compound; method; remark; Schottky barrier to the conduction band [eV]; Schottky barrier to the valence band [eV]
monolayer MoSSe (Se side down) on TaN(110); r2SCAN+rVV10 with HSE06 band edges; this method failed a lab check: a barrier's change between two contacts, against spectra; 0.572; 1.375
PtBi2 on 4H-SiC(000-1); r2SCAN with HSE06 band edges; this method failed its lab check; 1.33; 1.80
Pm-3m ScPd3(100) on I-42m Cu2CdGeTe4(001); r2SCAN+rVV10 with HSE06 band edges; this method failed a lab check: a barrier's change between two metals on one substrate; 0.45; 0.08
H-terminated diamond(111) with a TaNi2Ga overlayer; r2SCAN with HSE06 band edges; this method failed its lab check; 4.79; 0.50